## ScCoAl₃ (Pnma, no. 62)
DFT (r2SCAN) results
reflectance at 450 nm: 50 %
reflectance at 550 nm: 47 %
reflectance at 633 nm: 43 %
reflectance at 650 nm: 43 %

## CaAgAu (Pnma, no. 62)
DFT (r2SCAN) results
reflectance at 450 nm: 61 %
reflectance at 550 nm: 64 %
reflectance at 633 nm: 62 %
reflectance at 650 nm: 61 %

## Y₃Pt₄Ge₄ (Immm, no. 71)
DFT (r2SCAN) results
reflectance at 450 nm: 46 %
reflectance at 550 nm: 48 %
reflectance at 633 nm: 49 %
reflectance at 650 nm: 48 %

## Cr₂Co₃Ni₃ (Pmmm, no. 47)
DFT (r2SCAN) results
reflectance at 450 nm: 66 %
reflectance at 550 nm: 70 %
reflectance at 633 nm: 69 %
reflectance at 650 nm: 68 %

## Ca₂Rh₃Sb (R3̄m, no. 166)
DFT (r2SCAN) results
reflectance at 450 nm: 52 %
reflectance at 550 nm: 60 %
reflectance at 633 nm: 65 %
reflectance at 650 nm: 66 %

## ZrRh₂Si₂ (I4/mmm, no. 139)
DFT (r2SCAN) results
reflectance at 450 nm: 44 %
reflectance at 550 nm: 55 %
reflectance at 633 nm: 57 %
reflectance at 650 nm: 58 %

## Ba₂ScInO₆ (Fm3̄m, no. 225)
DFT (r2SCAN) results
reflectance at 450 nm: 3 %
reflectance at 550 nm: 0.0 %
reflectance at 633 nm: 41 %
reflectance at 650 nm: 41 %

## Nb₂NiS₆ (C2/m, no. 12)
r2SCAN+rVV10 results
reflectance at 450 nm: 35 %
reflectance at 550 nm: 36 %
reflectance at 633 nm: 35 %
reflectance at 650 nm: 35 %

## SrNiRhCu (R3m, no. 160)
DFT (r2SCAN) results
reflectance at 450 nm: 51 %
reflectance at 550 nm: 56 %
reflectance at 633 nm: 55 %
reflectance at 650 nm: 55 %

## Ti₅Sn₂P₂ (Cmce, no. 64)
DFT (r2SCAN) results
reflectance at 450 nm: 45 %
reflectance at 550 nm: 48 %
reflectance at 633 nm: 51 %
reflectance at 650 nm: 52 %

## AgGa₃Al₂ (C2/m, no. 12)
DFT (r2SCAN) results
reflectance at 450 nm: 87 %
reflectance at 550 nm: 86 %
reflectance at 633 nm: 87 %
reflectance at 650 nm: 87 %

## MoNiPt2 (I4/mmm)
DFT (r2SCAN) results
reflectance at 450 nm: 70 %
reflectance at 550 nm: 63 %
reflectance at 633 nm: 61 %
reflectance at 650 nm: 61 %

## La₅Ru₂Pt₂ (Cmce, no. 64)
DFT (r2SCAN) results
reflectance at 450 nm: 53 %
reflectance at 550 nm: 60 %
reflectance at 633 nm: 61 %
reflectance at 650 nm: 61 %

## BaMgGaSn₂ (I4̄m2, no. 119)
DFT (r2SCAN) results
reflectance at 450 nm: 55 %
reflectance at 550 nm: 58 %
reflectance at 633 nm: 57 %
reflectance at 650 nm: 55 %

## AgAuZn₄ (F4̄3m, no. 216)
DFT (r2SCAN) results
reflectance at 450 nm: 74 %
reflectance at 550 nm: 71 %
reflectance at 633 nm: 65 %
reflectance at 650 nm: 65 %

## Yb7Ni4InGe12 (P4/m)
DFT (r2SCAN) results
reflectance at 450 nm: 52 %
reflectance at 550 nm: 51 %
reflectance at 633 nm: 52 %
reflectance at 650 nm: 52 %

## Ba2Sn3 (Cmce)
DFT (r2SCAN) results
reflectance at 450 nm: 58 %
reflectance at 550 nm: 52 %
reflectance at 633 nm: 54 %
reflectance at 650 nm: 55 %

## LiCaPb (P6̄m2, no. 187)
DFT (r2SCAN) results
reflectance at 450 nm: 55 %
reflectance at 550 nm: 51 %
reflectance at 633 nm: 46 %
reflectance at 650 nm: 46 %

## Pd₄SbTe (Cmc2₁, no. 36)
DFT (r2SCAN) results
reflectance at 450 nm: 49 %
reflectance at 550 nm: 55 %
reflectance at 633 nm: 61 %
reflectance at 650 nm: 60 %

## La₂Rh₃ZnGe₄ (P4̄m2, no. 115)
DFT (r2SCAN) results
reflectance at 450 nm: 42 %
reflectance at 550 nm: 45 %
reflectance at 633 nm: 51 %
reflectance at 650 nm: 52 %

## FeRhAl₂ (P4/mmm, no. 123)
DFT (r2SCAN) results
reflectance at 450 nm: 45 %
reflectance at 550 nm: 47 %
reflectance at 633 nm: 54 %
reflectance at 650 nm: 56 %

## Ti₂MoSi₆ (C222, no. 21)
DFT (r2SCAN) results
reflectance at 450 nm: 48 %
reflectance at 550 nm: 49 %
reflectance at 633 nm: 44 %
reflectance at 650 nm: 44 %

## Ca₂RuPdSn₄ (Amm2, no. 38)
DFT (r2SCAN) results
reflectance at 450 nm: 48 %
reflectance at 550 nm: 47 %
reflectance at 633 nm: 46 %
reflectance at 650 nm: 47 %

## Zr₃Pd₃In₂Al (Amm2, no. 38)
DFT (r2SCAN) results
reflectance at 450 nm: 51 %
reflectance at 550 nm: 58 %
reflectance at 633 nm: 58 %
reflectance at 650 nm: 58 %